With LC-ωPBE-D3(BJ)/SMD//B3LYP-D4, we obtain for the aqueous cleavage of the Si-O bond of Si(CH3)2-O in the ring Si(CH3)2O(SiH2O)3 (a cluster model of a low-k organosilicate) by acid hydrolysis with H3O⁺ (microsolvated by 3 extra waters, 1 mol/L etchant, associative route) (remark: this method missed its lab check; in ωB97M-V/SMD it lies below a neighboring minimum, so is no barrier from that side; probably too high, as the hydronium must stay beside the bond) a ΔG(separated reactants → TS2) for Si–O bond cleavage with transfer of hydrogen at 25 °C of 100.6 kJ/mol.
Calculations on Ge-Si bond oxidation by H2O2 + HCl in water (SiGe, cluster model GeH2(OH)-SiH3) (stepwise oxidation mechanism, with 3 additional explicit waters, etchant as a preformed complex at 1 M) with ωB97M-V/C-PCM//B3LYP-D4 (remark: this method missed its lab check; no saddle was found, so a constrained structure stands in for it) yield a Gibbs free energy of TS2 (Ge–Si bond cleavage) relative to the separated reactants at 25 °C of 57.8 kJ/mol.
Calculations on the aqueous cleavage of the Si-O bond of SiH2(SiH3)-OH (a cluster model of silicon) by F⁻ (microsolvated by 3 extra waters, 1 mol/L etchant, associative route) with r2SCAN-D4/SMD//B3LYP-D4 (remark: this method missed its lab check; no saddle was found, so a constrained structure stands in for it; in ωB97M-V/SMD it lies below a neighboring minimum, so is no barrier from that side) yield a ΔG(separated reactants → TS2) for Si–O bond cleavage with transfer of hydrogen at 25 °C of 75.8 kJ/mol.
Calculations on the cluster-model (Si10, H-capped, (111)-like) corner Si(OH)-Si bond under oxidation by H2O2 with NH3 in aqueous solution (stepwise oxidation mechanism, with 3 additional explicit waters, etchant as a preformed complex at 1 M) with ωB97M-V/SMD//B3LYP-D4 (remark: this method missed its lab check; no saddle was found, so a constrained structure stands in for it; in ωB97M-V/SMD it lies below a neighboring minimum, so is no barrier from that side) yield a ΔG(separated reactants → TS2) for Si–Si bond cleavage at 25 °C of 51.7 kJ/mol.
Calculations on aqueous-phase Ge–O bond scission by HF + H3O⁺ in the SiGe model cluster Ge(SiH3)3-OH (microsolvated by 3 additional H2O, c(preassociated etchant) = 1 mol/L, associative path) with LC-ωPBE-D3(BJ)/SMD//B3LYP-D4 (remark: this method missed its lab check; in ωB97M-V/SMD it lies below a neighboring minimum, so is no barrier from that side) yield a Gibbs free energy of the second transition state (H transfer) relative to the separated reactants at 25 °C of 9.7 kJ/mol.
With ωB97M-V/C-PCM//B3LYP-D4, we obtain for H2O2-mediated In–O bond scission in the In2O3 model cluster InCl2(H2O)-OIn(OH)2(H2O) in water without cleavage of the etchant's O–O bond (3 extra explicit H2O, [etchant] = 1 M, incoming ligand coordinates to the metal first) (remark: this method missed its lab check; in ωB97M-V/SMD it lies below a neighboring minimum, so is no barrier from that side; includes the metal's uptake of water; the metal may hold too few waters; forms with a further bridge, which can be much lower, were left out) a Gibbs free energy of the second transition state (H transfer) relative to the separated reactants at 25 °C of -86.5 kJ/mol.
Calculations on the aqueous oxidation of the Si-Ge bond of Si(GeH3)2(OH)-GeH3 (a cluster model of SiGe) by H2O2 with HCl (3 further explicit waters, etchant at 1 mol/L, its parts already together, multistep oxidation) with r2SCAN-D4/SMD//B3LYP-D4 (remark: this method missed its lab check; a structure keeps a stray imaginary mode) yield a Gibbs energy of the second transition state relative to the separated reactants (Si-O forms, Ge-O forms, Si-Ge breaks and O-O breaks, 25 °C) of 77.8 kJ/mol.
With LC-ωPBE-D3(BJ)/SMD//B3LYP-D4, we obtain for the aqueous cleavage of the Zn-O bond of Zn(OH)(H2O)2-OZn(OH)(H2O)2 (a cluster model of an oxide of In, Ga, Zn or Sn, such as IGZO or ITO) by NH2OH (by its O) (3 extra explicit H2O, [etchant] = 1 M, incoming ligand coordinates to the metal first) (remark: this method missed its lab check; includes the metal's uptake of water; the metal may hold too few waters; forms with a further bridge, which can be much lower, were left out) a Gibbs free energy of TS2 (Zn–O bond cleavage) relative to the separated reactants at 25 °C of 22.0 kJ/mol and a ΔG(separated reactants → product complex) at 25 °C of 5.9 kJ/mol.
With ωB97M-V/SMD//B3LYP-D4, we obtain for the aqueous cleavage of the Si-O bond of Si-OH at a corner of the cage Si4O6, whose other corners bear H (a cluster model of SiO2) by water (3 further explicit waters, in pure water, associative path) (remark: this method missed its lab check; in ωB97M-V/SMD it lies below a neighboring minimum, so is no barrier from that side) a Gibbs free energy of the second transition state (H transfer) relative to the separated reactants at 25 °C of 40.6 kJ/mol and a ΔG(TS3, H transfer) vs. separated reactants at 25 °C of 41.4 kJ/mol.
With PBE0-D3(BJ)/SMD//B3LYP-D4, we obtain for the aqueous Sn(OH)-OSnOH + HF reaction (Sn–O cleavage, SnO cluster model) (3 extra explicit H2O, [etchant] = 1 M, incoming ligand coordinates to the metal first) (remark: this method missed its lab check; no saddle was found, so a constrained structure stands in for it; includes the metal's uptake of water; the metal may hold too few waters; forms with a further bridge, which can be much lower, were left out) a Gibbs free energy of TS2 (Sn–O bond cleavage) relative to the separated reactants at 25 °C of -75.9 kJ/mol.
With ωB97M-V/C-PCM//B3LYP-D4, we obtain for aqueous-phase rupture of the Si-H bond of the Si model Si(SiH3)F2-H by OH⁻ accompanied by N(CH3)4⁺ (microsolvated by 3 additional H2O, c(preassociated etchant) = 1 mol/L, associative path) (remark: this method missed its lab check; no saddle was found, so a constrained structure stands in for it; in ωB97M-V/SMD it lies below a neighboring minimum, so is no barrier from that side) a Gibbs free energy of TS2 (Si–H bond cleavage) relative to the separated reactants at 25 °C of -3.6 kJ/mol.
With ωB97M-V/C-PCM//B3LYP-D4, we obtain for rupture of the Si-O bond of Si(OH)2-O in cyclic Si(OH)2O(SiH2O)3 by H3PO4 with H3O⁺ in water, Si(OH)2O(SiH2O)3 serving as a cluster model of SiO2 (microsolvated by 3 additional H2O, c(preassociated etchant) = 1 mol/L, associative path) (remark: this method missed its lab check; in ωB97M-V/SMD it lies below a neighboring minimum, so is no barrier from that side) a Gibbs free energy of the second transition state (H transfer) relative to the separated reactants at 25 °C of 75.7 kJ/mol.
Calculations on Sn–O bond cleavage in SnF3-OSn(OH)3 (a cluster model of SnO2) by F⁻ in aqueous solution (3 extra explicit H2O, [etchant] = 1 M, incoming ligand coordinates to the metal first) with ωB97M-V/SMD//B3LYP-D4 (remark: this method missed its lab check; no saddle was found, so a constrained structure stands in for it; includes the metal's uptake of water; the metal may hold too few waters; forms with a further bridge, which can be much lower, were left out) yield a Gibbs free energy of TS2 (Sn–O bond cleavage) relative to the separated reactants at 25 °C of -125.4 kJ/mol.
With ωB97M-V/SMD//B3LYP-D4, we obtain for the wet-etch step in which HF in water breaks the Si–Si bond of the SiH3-SiH3 model of silicon (microsolvated by 4 extra waters, 1 mol/L etchant, associative route) (remark: this method missed its lab check; a structure keeps a stray imaginary mode) a ΔG(TS2) vs. separated reactants (Si-Si breaks, H transfer, 25 °C) of 97.9 kJ/mol.
With LC-ωPBE-D3(BJ)/SMD//B3LYP-D4, we obtain for Si-H oxidation at an edge Si(OH)-H site of an H-terminated Si₁₀ cluster model of Si(100), by aqueous H2O2/HCl (stepwise oxidation mechanism, with 3 additional explicit waters, etchant as a preformed complex at 1 M) (remark: this method missed its lab check; in ωB97M-V/SMD it lies below a neighboring minimum, so is no barrier from that side) a Gibbs free energy of the second transition state (H transfer) relative to the separated reactants at 25 °C of 37.3 kJ/mol.
Calculations on the aqueous cleavage of the Si-N bond of Si(NH2)2F-NHSiH3 (a cluster model of silicon nitride) by HF2⁻ (6 further explicit waters, etchant at 1 mol/L, associative path) with ωB97M-V/C-PCM//B3LYP-D4 (remark: this method missed its lab check) yield a G(TS2) − ΣG(isolated reactants) for the Si–O bond-forming step at 25 °C of 21.7 kJ/mol and a TS3 Gibbs energy vs. free reactants (2 H transfers, 25 °C) of 32.1 kJ/mol.
Calculations on Si–O bond cleavage in Si(OH)3-OGe(OH)3 (a cluster model of SiGe oxide) by aqueous H2F3⁻ (microsolvated by 3 extra waters, 1 mol/L etchant, associative route) with ωB97M-V/C-PCM//B3LYP-D4 (remark: this method missed its lab check; in ωB97M-V/SMD it lies below a neighboring minimum, so is no barrier from that side) yield a Gibbs free energy of the second transition state (H transfer) relative to the separated reactants at 25 °C of 25.8 kJ/mol and a Gibbs energy of the third activated complex (breaking of the Si-O bond and transfer of H) minus that of the separated reactants at 25 °C of 19.7 kJ/mol.
Calculations on the aqueous cleavage of the Si-F bond of Si(OH)3-F by water (2 further explicit waters, in pure water, associative path) with ωB97M-V/C-PCM//B3LYP-D4 (remark: this method missed its lab check; in ωB97M-V/SMD it lies below a neighboring minimum, so is no barrier from that side) yield a ΔG(TS2, 2 H transfers) vs. separated reactants at 25 °C of 71.2 kJ/mol.
Calculations on Si–O bond cleavage in SiF3-OSi(OH)3 (a cluster model of SiO2) by F⁻ in aqueous solution (no further explicit solvent waters, etchant at 1 M, associative pathway) with DLPNO-CCSD(T)/CBS//B3LYP-D4 plus ωB97M-V/SMD solvation (remark: this method missed its lab check; no saddle was found, so a constrained structure stands in for it; in ωB97M-V/SMD it lies below a neighboring minimum, so is no barrier from that side; with so few waters the separated reactants lie too high, so the etchant seems too reactive) yield a Gibbs free energy of TS2 (Si–O bond cleavage) relative to the separated reactants at 25 °C of 19.2 kJ/mol.
With LC-ωPBE-D3(BJ)/SMD//B3LYP-D4, we obtain for the aqueous cleavage of the Sn-O bond of Sn(OH)-OSnOH (a cluster model of SnO) by HF with H3O⁺ (3 further explicit waters, etchant at 1 mol/L, its parts already together, a path on which the metal first binds the new group) (remark: this method missed its lab check; no saddle was found, so a constrained structure stands in for it; includes the metal's uptake of water; the metal may hold too few waters; forms with a further bridge, which can be much lower, were left out) a Gibbs free energy of TS2 (Sn–O bond cleavage) relative to the separated reactants at 25 °C of -121.4 kJ/mol.
With PBE0-D3(BJ)/SMD//B3LYP-D4, we obtain for the Si-Si cleavage reaction between F⁻(aq) and the SiH2(SiH3)-SiH3 cluster model of silicon (microsolvated by 2 extra waters, 1 mol/L etchant, associative route) (remark: this method missed its lab check; no saddle was found, so a constrained structure stands in for it) a ΔG(separated reactants → TS2) for Si–Si bond cleavage at 25 °C of 94.9 kJ/mol.
With PBE0-D3(BJ)/SMD//B3LYP-D4, we obtain for the aqueous reaction in which water splits the Si-O bond of the Sn-silicate cluster SiF3-OSn(OH)3 (associative mechanism, in pure water, 3 extra water molecules treated explicitly) (remark: this method missed its lab check; in ωB97M-V/SMD it lies below a neighboring minimum, so is no barrier from that side; includes the metal's uptake of water; the metal may hold too few waters; forms with a further bridge, which can be much lower, were left out) a Gibbs free energy of the second transition state (H transfer) relative to the separated reactants at 25 °C of -16.9 kJ/mol.
With LC-ωPBE-D3(BJ)/SMD//B3LYP-D4, we obtain for the reaction of SiF3-OH with the H2PO4⁻ ion in water that breaks the Si-O bond (microsolvated by 3 extra waters, 1 mol/L etchant, associative route) (remark: this method missed its lab check; in ωB97M-V/SMD it lies below a neighboring minimum, so is no barrier from that side) a Gibbs free energy of the second transition state (H transfer) relative to the separated reactants at 25 °C of 1.2 kJ/mol.
With ωB97M-V/C-PCM//B3LYP-D4, we obtain for aqueous-phase Hf–O bond breaking by HCl in the Hf(OH)3-OY(OH)2(H2O) cluster modelling doped or mixed-composition HfO2 (with 3 extra waters treated explicitly, 1 mol L⁻¹ preassembled etchant, metal first coordinates the incoming group) (remark: this method missed its lab check; includes the metal's uptake of water; the metal may hold too few waters; forms with a further bridge, which can be much lower, were left out) a Gibbs free energy of TS2 (Hf–O bond cleavage) relative to the separated reactants at 25 °C of -152.3 kJ/mol and a ΔG(separated reactants → product complex) at 25 °C of -177.9 kJ/mol.